Simulation summary

rev-vdW-DF2 run on CH2 on the Al-terminated (110) surface of Al3Ti finished: shortest bond from adsorbate C to surface Al = 1.98 Å, shortest bond from adsorbate C to surface Ti = 2.60 Å, longest C-H bond length within the adsorbate = 1.13 Å